Calculated properties

freestanding anatase-phase (I41/amd) TiO$_{2}$ nanosheet with (101) faces and 4 cation layers, 2×1 periodicity, 2 × (oxygen exchanged for NH) on each of the two faces per 39 Å² cell; r2SCAN+rVV10 (remark: not checked against measurements); effective coordination number (ECoN) of cation layer 1, counted from the surface (average of the two surfaces) 5.0; effective coordination number (ECoN) of cation layer 2, counted from the surface (average of the two surfaces) 5.9
isolated slab with 8 metal-atom layers built from bulk ferroelectric Pca21 ZrO$_{2}$ in the (011) orientation, polar axis: c, biaxial strain: +1.5%, adsorbates: none, face labels: by as-cut polarization; r2SCAN+rVV10 (remark: not checked against measurements; the film left that phase as it relaxed, and what it became depends on the search); ECN of cation layer 1 from the P+ surface 5.5; ECN of cation layer 2 from the P+ surface 6.4; ECN of cation layer 3 from the P+ surface 6.1; ECN of cation layer 4 from the P+ surface 6.2; ECN of cation layer 5 from the P+ surface 6.2; ECN of cation layer 6 from the P+ surface 6.1
a free-standing (111) film of 2 cation layers cut from polar orthorhombic (Pca21) HfO2, polar axis c, with 1 × (F⁻ added on the positive face and O replaced by F on the negative face) per 45 Å² cell; r2SCAN+rVV10 (remark: not checked against measurements); ECN of cation layer 1 from the P+ surface 5.7; ECN of cation layer 2 from the P+ surface 5.8
isolated slab with 8 metal-atom layers built from bulk ferroelectric Pca21 Hf$_{0.5}$Zr$_{0.5}$O$_{2}$ in the (011) orientation, [001] polar axis, alternating Hf/Zr cation planes, OH⁻ adsorption on the positive face and H⁺ adsorption on the negative face, 3 of each per 75 Å² (1×2) cell; r2SCAN+rVV10 (remark: not checked against measurements; it may have no barrier to the lower form; only metastable); ECN of cation layer 1 from the P+ surface 5.6; ECN of cation layer 2 from the P+ surface 6.7; ECN of cation layer 3 from the P+ surface 6.8; ECN of cation layer 4 from the P+ surface 6.9; ECN of cation layer 5 from the P+ surface 6.8; ECN of cation layer 6 from the P+ surface 6.6